Ir2InGa [P4/mmm], (110) surface, 10.5 Å film by r²SCAN+SOC => work function 4.85 eV
half-Heusler PtTiGe, Lu replacing Pt, 1/8 substitution by PBEsol+SOC => net spin moment of the cell 2.982 μB, largest spin moment on one atom 1.071 μB, largest orbital moment on one atom, in size 0.017 μB
TiZr$_2$HfN$_4$ [C2/m] by GGA-PBEsol => density of states within about 0.4 eV of the Fermi level 0.367 states/eV per atom
Hf2ZrC3 [I4/mmm] by rMS-RPBEl (remark: doubtful: it includes the strain energy of another functional's geometry) => formation energy -0.98 eV/atom
Pd2Te2SeS [P3m1], sheet, 2 layers by rev-vdW-DF2 => density of states within about 0.2 eV of the Fermi level 0.435 states/eV per atom
PdFeZr$_2$ [P4/mmm] by r2SCAN meta-GGA => net magnetic moment 0.23 μB/atom
WNb$_2$Ge$_2$ [P4/mbm] by r2SCAN meta-GGA => density 10.58 g/cm³, mean distance to the nearest neighbour 2.593 Å, lattice constant a 6.714 Å, lattice constant c 3.587 Å, mean distance from Ge to its 9 nearest neighbours 2.650 Å
AuNi [P4/nmm] by EAM (force field) => volume 14.0 Å³/atom
ordered Sr$_{0.5}$Ca$_{0.5}$Se$_2$ [P4/nbm] by r2SCAN meta-GGA => volume 26.2 Å³/atom
Ga5PSb4 [Imm2], (100) surface, 4.2 Å film by HLE17 => ionization energy 6.14 eV
ordered Ge$_{0.3125}$Si$_{0.6875}$ [P3m1], C replacing Ge (site 3 of 5), 1/20 substitution by HISS+SOC => calculated widest gap near the Fermi level 0.622 eV, calculated gap between filled and empty levels 0.622 eV
Ru$_2$NpSi$_2$ [I4/mmm], (100) face, t$_{film}$ = 6.2 Å by DFT-LDA => density of states within about 0.2 eV of the Fermi level 2.349 states/eV per atom, spin polarisation near the Fermi level 77.36 %
CuPdSr$_3$, slab cut parallel to the (010) plane, roughly 8 angstroms thick, using the ordered phase's crystallographic axes by r2SCAN meta-GGA => density of states within about 0.2 eV of the Fermi level 0.595 states/eV per atom
TiVCrMn [P4mm] by GGA-PBEsol => formation energy -0.16 eV/atom
MgBaS$_2$O$_8$ [R$\bar{3}$], Te replacing S, 1/8 substitution by HSE06 hybrid DFT => calculated widest gap near the Fermi level 5.322 eV, calculated gap between filled and empty levels 5.322 eV
Al$_2$CuIr$_2$FeTi$_2$ [P$\bar{4}$m2], neutral Ti vacancy, 32-atom supercell by HSE06 hybrid DFT => density of states within about 0.4 eV of the Fermi level 0.248 states/eV per atom
Ta4Pt4SiGe3 [Cm] by r2SCAN meta-GGA => mean distance from Ge to its 11 nearest neighbours 2.811 Å, mean distance from Si to its 11 nearest neighbours 2.799 Å
Ni$_2$Pd$_2$GeSi [P4mm], neutral Si antisite on the Pd site (next to 4 Ge, 4 Ni, 4 Pd and 1 Si), 24-site supercell, all Δμ = 0 relative to the elemental phases by mBEEF (remark: doubtful: it includes the strain energy of another functional's geometry) => formation energy 2.90 eV
CdZnLi$_8$N$_4$ [P2/m] by r2SCAN meta-GGA => volume 10.6 Å³/atom
ordered W$_{0.5}$Mo$_{0.5}$Ge$_2$ [Cmmm], (010) face, t$_{film}$ = 12.3 Å by GGA-PBEsol => density of states within about 0.2 eV of the Fermi level 0.653 states/eV per atom
Eu$_2$SiS$_4$ [P2$_1$/m], Lu replacing Eu (site 2 of 2), doped with 12.5% lutetium by GGA-PBEsol (remark: doubtful) => net spin moment of the cell 48.98 μB, largest spin moment on one atom 6.828 μB
AgRbH$_2$Br$_4$ [I222], (010) face, t$_{film}$ = 12.1 Å by HISS => ionization energy 7.24 eV
PrTeCl [P4/nmm] by GGA-PBEsol => largest spin moment on one atom 2.041 μB
orthorhombic VBiO$_4$, (010) face, t$_{film}$ = 11.9 Å by rMS-RPBEl (remark: doubtful: it includes the strain energy of another functional's geometry) => surface energy 0.13 J/m2
Ba3HfSn2O9 [P-3m1], In substituting for Sn, 1 in 6 by r2SCAN meta-GGA => calculated widest gap near the Fermi level 3.513 eV, calculated gap between filled and empty levels 0.000 eV
Ga$_3$Fe$_2$Mn [Cmmm], Zn replacing Fe, 1/12 substitution by HSE06 hybrid DFT => substitution energy 0.53 eV
TaW5 [C2/m], (110) surface, 9.0 Å film by HSE06 hybrid DFT => calculated band gap 0.00 eV
YBa$_2$B$_2$O$_6$Cl [P2$_1$/m], neutral B vacancy (site 1 of 2), 48-atom supercell by RS-DDH (remark: doubtful) => calculated widest gap near the Fermi level 3.185 eV
L12 InPt$_3$ [Pm$\bar{3}$m], Mo replacing In, 1/8 substitution by PET-OMat-S (machine-learned potential) => substitution energy -0.13 eV
Cs4SSe [R-3m], N substituting for S, 1 in 4 by DFT-LDA => net spin moment of the cell 1 μB, largest spin moment on one atom 1.087 μB
In4P3As [P3m1] by HSE06 hybrid DFT => lattice constant a 4.202 Å, lattice constant c 13.79 Å, density 4.938 g/cm³, mean distance to the nearest neighbour 2.569 Å, shortest distance between two atoms 2.560 Å
GaIn$_2$PSb$_2$ [I$\bar{4}$m2], (100) face, t$_{film}$ = 8.7 Å by r2SCAN meta-GGA => surface energy 0.51 J/m2